Calculated properties

Compound & Symmetry & Functional & Remark & Highest zone-center phonon [cm-1] \\
\hline
TaCoNiAl$_5$ & Pmm2, #25 & GGA-PBEsol & without LO-TO splitting & 418 \\
PbNiO3 & Pm-3m & HSE12s & without LO-TO splitting & 495 \\
CoNi$_2$Ag$_3$Pt$_6$ & Pm, #6 & SevenNet-0 (machine-learned potential) & without LO-TO splitting & 232 \\
SnTiBr6 & Fm-3m & DFT-LDA & without LO-TO splitting & 223 \\
Zn$_4$NiAgGa$_2$ & P4/mmm, #123 & GGA-PBEsol & without LO-TO splitting & 236 \\
CaHfSiGeO$_7$ & P1, #1 & MACE-MPA-0+D3(BJ) (machine-learned potential) & without LO-TO splitting & 920 \\
GaAl$_6$P$_2$As$_5$ & Imm2, #44 & PET-OMAD-S (machine-learned potential) & without LO-TO splitting & 439 \\
Co$_3$Sb & Pm-3m, #221 & PET-OMat-S (machine-learned potential) & without LO-TO splitting & 256 \\